First-principles data

## Si$_4$O$_5$N$_2$ layer on Si(001), Si dangling bond (backed by three Si, a model of the Pb1 centre) near the interface, 1.0 Å into the Si from interface 2, total charge 0, reaction: Si-H + HF → Si-F + H2
r2SCAN+rVV10 results
remark: one path at one site in one model; not checked against measurements
energy of the initial state relative to the neutral passivated site alone and HF in the gas: 0.10 eV
energy of the transition state relative to the neutral passivated site alone and HF in the gas: 1.43 eV
energy of the final state relative to the neutral passivated site alone and HF in the gas: -0.39 eV
reaction energy from separated reactants to separated products: -0.86 eV

## Ga dangling bond back-bonded to three N atoms near the interface of Si$_3$N$_4$ on the polar faces of Al$_{0.25}$Ga$_{0.75}$N, 0.6 Å into the Al0.25Ga0.75N from interface 1, the metal face, (0001), of Al0.25Ga0.75N against Si3N4, total charge 0, reaction: Ga-H + HF → Ga-F + H2
DFT-HSE06 results
remark: one path at one site in one model; the bonds that change differ from those named; the start was held apart, and is no minimum; not checked against measurements
energy of the initial state relative to the neutral passivated site alone and HF in the gas: 2.09 eV

## a Si dangling bond (backed by two Ge and one Si) near the interface of HfO2/SiO2 on Si0.75Ge0.25(001) strained to Si, 0.6 Å into the Si0.75Ge0.25 from interface 4, the lower (001) face of Si0.75Ge0.25 against SiO2, total charge 0, reaction: Si-H + HF → Si-F + H2
DFT-r2SCAN results
remark: one path at one site in one model; not checked against measurements
energy of the initial state relative to the neutral passivated site alone and HF in the gas: -0.17 eV
energy of the transition state relative to the neutral passivated site alone and HF in the gas: 1.47 eV
reaction energy from separated reactants to separated products: -0.84 eV

## •C≡Si_3 centre near the polar-face 4H-SiC/SiO$_2$ interface, 0.8 Å into the 4H-SiC from interface 2, the C face, (000-1), of 4H-SiC against SiO2, total charge 0, reaction: C-H + HF → C-F + H2
DFT-HSE06 results
remark: one path at one site in one model; not checked against measurements
energy of the initial state relative to the neutral passivated site alone and HF in the gas: -0.04 eV
energy of the final state relative to the neutral passivated site alone and HF in the gas: 2.16 eV
reaction energy from separated reactants to separated products: 2.11 eV

## AsGaIn≡As• centre near the interface of Al$_2$O$_3$ on As-terminated In$_{0.5}$Ga$_{0.5}$As(001), 1.3 Å into the In0.5Ga0.5As from interface 1, the upper As-terminated (001) face of In0.5Ga0.5As against Al2O3, total charge 0, reaction: As-H + HF → As-F + H2
DFT-HSE06 results
remark: one path at one site in one model; an end point may not be fully relaxed; the path dips below its start; not checked against measurements
energy of the initial state relative to the neutral passivated site alone and HF in the gas: 0.09 eV

## near-interface trivalent germanium (two Ge back bonds, one O back bond), GeO$_2$ on Ge(001), 0.9 Å into the Ge from interface 1, total charge 0, reaction: Ge-H + HF → Ge-F + H2
DFT-HSE06 results
remark: one path at one site in one model; not checked against measurements
energy of the initial state relative to the neutral passivated site alone and HF in the gas: 0.03 eV
energy of the transition state relative to the neutral passivated site alone and HF in the gas: 1.77 eV
energy of the final state relative to the neutral passivated site alone and HF in the gas: 0.08 eV
reaction energy from separated reactants to separated products: -0.15 eV

## Ga dangling bond back-bonded to three N atoms near the interface of Si$_3$N$_4$ on the polar faces of GaN, 0.6 Å into the GaN from interface 1, the Ga face, (0001), of GaN against Si3N4, total charge 0, reaction: Ga-H + HF → Ga-F + H2
DFT-r2SCAN results
remark: one path at one site in one model; not checked against measurements
energy of the initial state relative to the neutral passivated site alone and HF in the gas: 1.57 eV
energy of the final state relative to the neutral passivated site alone and HF in the gas: 0.68 eV
reaction energy from separated reactants to separated products: -1.46 eV

## SiO2 on Si(001) (model 2), Si dangling bond (backed by three Si, a centre of the Pb family) near the interface, 1.2 Å into the Si from interface 2, total charge 0, reaction: Si-H + HF → Si-F + H2
RPBE results
remark: one path at one site in one model; not checked against measurements
energy of the initial state relative to the neutral passivated site alone and HF in the gas: 0.51 eV
energy of the transition state relative to the neutral passivated site alone and HF in the gas: 1.96 eV
reaction energy from separated reactants to separated products: -0.51 eV